Calculated properties

rutile tin dioxide (P4_2/mnm, no. 136), (001) facet, d_slab = 8.0 Å; SevenNet-l3i5 (machine-learned potential); surface energy γ: 1.83 J/m2
MoHfAs4 (Cm, no. 8), (010) facet, d_slab = 5.0 Å; PET-OMAD-S (machine-learned potential); surface energy γ: 1.58 J/m2
ordered Sn0.5Ge1.5Pb (I-4m2, no. 119), (100) facet, d_slab = 4.5 Å; DFT (LDA) (remark: doubtful: it includes the strain energy of another functional's geometry); surface energy γ: 0.62 J/m2
NiRuSi (P-62m, no. 189), (10-10) facet, d_slab = 5.8 Å; DFT-PBEsol; surface energy γ: 2.37 J/m2
Heusler compound Ru2CrSi, (110) facet, d_slab = 8.3 Å; DFT-PBE (remark: not the ground state; doubtful: it includes the strain energy of another functional's geometry); surface energy γ: 2.35 J/m2
TlAuSe2 (I-4m2, no. 119), (100) facet, d_slab = 9.1 Å; DFT-PBEsol (remark: doubtful: the cells may differ in a second way, such as a distortion that only some of them made, so their differences needn't come from the stated change); surface energy γ: 0.08 J/m2
thorium oxysulfide (P4/nmm, no. 129), (100) facet, d_slab = 9.8 Å; DFT-r2SCAN; surface energy γ: 1.20 J/m2
Sr2CN2Cl2 (C2/m), (100) surface, 4.8 Å film; revPBE; surface energy γ: 0.51 J/m2
NiPtGe2 (P2_1/m, no. 11), (010) facet, d_slab = 7.2 Å; DFT-PBEsol; surface energy γ: 1.56 J/m2
InGa2P2As (Cm), (010) surface, 8.0 Å film; vdW-DF (remark: doubtful: it includes the strain energy of another functional's geometry); surface energy γ: 0.63 J/m2
hexagonal tungsten trioxide (P6/mmm, no. 191), (11-20) facet, d_slab = 5.0 Å; DFT-r2SCAN; surface energy γ: 2.10 J/m2
GeSiC (P3m1, no. 156), (11-20) facet, d_slab = 4.9 Å; DFT-PBEsol; surface energy γ: 1.31 J/m2